transition-state theory on ωB97M-V//r2SCAN+rVV10 predicts that trimethylgallium adsorbed on a full inhibitor layer of (dimethylamino)trimethylsilane (bound by SiMe3(NMe2) + H* → SiC3H9* + C2H7N; 2.5 per nm²) on amorphous HfO2 with 6.7 OH per nm² (1.19 nm² cell) (remark: not checked against measurements; one patch of a glass that a learned potential made; with estimated vibrations) has a log10 of the molecular desorption rate constant in s⁻¹ at 150 °C of 10.1 and a log10 of the molecular desorption rate constant in s⁻¹ at 250 °C of 12.1.
transition-state theory on rev-vdW-DF2//r2SCAN+rVV10 predicts that the reaction MoO2(acac)2 → C10H13MoO6* + H* (by C-H scission, on the surface's metal atoms; MoO2(acac)2 = bis(acetylacetonato)dioxomolybdenum) at a full inhibitor layer of butanethiol (bound by BuSH → C4H9S* + ½ H2; 5.6 per nm²) on bare TiN(100) (1.78 nm² cell, gas at 10 Pa) (remark: not checked against measurements; from a constrained structure, not a true saddle; the reference layer relaxed to a lower form; with estimated vibrations) has a log10 of the reactive uptake coefficient at 250 °C of -45.3.